According to LDA, W3Sn (space group Pm-3n, cubic) has a density of states N(E) averaged over approximately EF ± 0.2 eV of 0.523 states/eV per atom.

At the PBEsol level, Fe6GaGe (space group P-6m2, hexagonal) shows a density of states N(E) averaged over approximately EF ± 0.2 eV of 0.650 states/eV per atom, a spin polarization around the Fermi energy of -17.08 % and a largest single-site spin moment (m_max) of 2.120 Bohr magnetons.